Computed values

Crystal & Symmetry & Method & Shear modulus μ [GPa] & Young's modulus of elasticity [GPa] & Negative ratio of transverse to axial strain & ρ [g/cm³] & Bulk modulus of elasticity [GPa] & Universal anisotropy index (5G_V/G_R + K_V/K_R − 6) \\
\hline
Mg8RhIn2 & Immm & r²SCAN & 26.4 & 67.1 & 0.27 & 3.77 & 48.9 & 1.2 \\
ScAu3 & I4/mmm & r²SCAN & 37.9 & 104 & 0.37 & 14.7 & 135 & 1.3 \\